Simulation summary

Cs2Pd2PtSe4 (Fmmm) by r2SCAN meta-GGA → lattice constant a 6.520 Å, b 11.37 Å, cell parameter along the c axis 14.41 Å, D_calc 6.156 g cm⁻³, average nearest-neighbor distance 2.768 Å, shortest Cs nearest-neighbour distance 3.805 Å
LaAuOS (Cmme) by HSE06 hybrid DFT → lattice constant a 5.849 Å, b 5.872 Å, cell parameter along the c axis 9.113 Å, D_calc 8.147 g cm⁻³, average nearest-neighbor distance 2.377 Å
Li2ReCl6 (R-3) by r2SCAN+rVV10 → lattice constant a 6.192 Å, cell parameter along the c axis 17.25 Å, D_calc 3.590 g cm⁻³, average nearest-neighbor distance 2.403 Å, average distance from Cl to its 3 nearest neighbors 2.473 Å
PbSn4SeTe4 (I4mm) by r2SCAN meta-GGA → lattice constant a 4.493 Å, cell parameter along the c axis 32.03 Å, D_calc 6.532 g cm⁻³, average nearest-neighbor distance 2.986 Å
Pb5SSe2Te2 (R3m) by r2SCAN meta-GGA → lattice constant a 4.440 Å, cell parameter along the c axis 54.31 Å, D_calc 7.957 g cm⁻³, average nearest-neighbor distance 3.115 Å
Ge5C3 (Cm), under biaxial strain of -1% in the (001) plane by r2SCAN meta-GGA → lattice constant a 10.88 Å, b 3.375 Å, cell parameter along the c axis 6.274 Å, D_calc 5.803 g cm⁻³, average nearest-neighbor distance 1.904 Å, shortest C nearest-neighbour distance 1.559 Å
InGa3AlAs2Sb3 (Cm), at a pressure of 3 GPa by HSE06 hybrid DFT → lattice constant a 13.88 Å, b 4.198 Å, cell parameter along the c axis 10.32 Å, D_calc 5.485 g cm⁻³, average nearest-neighbor distance 2.526 Å, shortest In nearest-neighbour distance 2.732 Å
GaBAs2 (R3m), at a pressure of 5 GPa by r2SCAN meta-GGA → lattice constant a 3.631 Å, cell parameter along the c axis 18.16 Å, D_calc 5.533 g cm⁻³, average nearest-neighbor distance 2.149 Å, shortest B nearest-neighbour distance 2.045 Å, distance from B to its farthest first-shell neighbor 2.190 Å